[r²SCAN] Ag₂Cu₅Al₅ in P3m1: density of states within about 0.4 eV of the Fermi level = 0.294 states/eV per atom
[HSE] ScPt₆In in P4/mmm: density of states within about 0.4 eV of the Fermi level = 0.470 states/eV per atom
[HISS] MgSc₂In in P4/mmm, zinc incorporated on the indium sublattice, sublattice concentration 1/8: density of states within about 0.4 eV of the Fermi level = 0.466 states/eV per atom
[vdW-DF2] La₂Zn₄Al₃Si in C222, gallium incorporated on the zinc sublattice (site 2 of 3), sublattice concentration 1/12: density of states within about 0.4 eV of the Fermi level = 0.289 states/eV per atom